First-principles data

* triclinic Ge6STe5 [P1, triclinic], Te_Ge^0 defect (site 5 of 6), 24-atom cell: hybrid DFT (HSE06) calculated ε(lowest unoccupied) − ε(highest occupied) 0.000 eV